Calculations on Bi2SbAs5Te6 (space group Pm) with MACE-MPA-0 (machine-learned potential) yield a V/N of 30 A^3/atom.

With r²SCAN, we obtain for WNi2 (space group Immm) a length of lattice vector a of 2.633 Å, a b-axis lattice constant of 3.606 Å and a unit cell dimension c of 7.652 Å.

With r2SCAN+D3(BJ), we obtain for a BaAl2Te4(100) slab (space group P4/nbm) (thickness t = 16.9 Å) an E_vac − E_VBM of 5.8 eV.

Calculations on Pd7SnP2Te2 (space group I4/mmm) with LDA (remark: doubtful: it includes the strain energy of another functional's geometry) yield a heat of formation of -0.5 eV per atom.